Simulation summary

Q: What does r2SCAN on HSE06 geometries give for V_As in zinc-blende gallium arsenide (charge +2, spin 1/2, about C3v symmetry, nucleus: As with 4 Ga at 2.45 to 2.46 Å, 6.03 Å from the atom with the most spin, mean of 6 alike) (remark: this charge is never the stable one; the isotropic part lacks core polarization; in a test radical the isotropic part was over 25% off the all-electron value)?
A: The ⁷⁵As isotropic hfcc is 16.4 MHz and the axial component T of the As-75 hyperfine tensor (A∥ = a_iso + 2T) is 1.37 MHz.